Calculated properties

| crystal | space group | system | method | result |
|---|---|---|---|---|
| YZrF7 | P21 | - | r2SCAN0 | theoretical min. direct gap 9.78 eV; calculated density 3.77 g/cm³; energy relative to the most stable decomposition products 20 meV per atom |
| InZnAgSe₃ | Cm, no. 8 | temperature: 300 | Boltzmann equation in PET-MAD, on a structure that the potential relaxed and DFT didn't | orientationally averaged κ_ph at room temperature from the BTE with MLIP force constants 1.71 W/(m K); lattice contribution to the thermal conductivity at room temperature, maximum over all directions (Boltzmann transport, machine-learnt potential) 1.84 W/(m K); lowest directional lattice thermal conductivity at room temperature from the Boltzmann transport equation with a machine-learning interatomic potential 1.59 W/(m K); ratio of κ_L along the most conductive direction to that along the least conductive at room temperature (Boltzmann transport, ML interatomic potential) 1.16; direction-averaged LTC in the isotopically pure limit at room temperature (MLP-based phonon BTE) 1.72 W/(m K); average phonon linewidth as a percentage of frequency at room temperature from a BTE calculation with a machine learning potential (MLP) 4.35 % |
| Fe₈CoZn₃O₁₆ | P4̄m2, no. 115 | - | r2SCAN+U | calculated density 5.27 g/cm³; energy relative to the most stable decomposition products 3 meV per atom |
| WBaN₃ | C2/m, no. 12 | - | DD-r2SCANH with spin-orbit coupling | theoretical band gap 2.1 eV |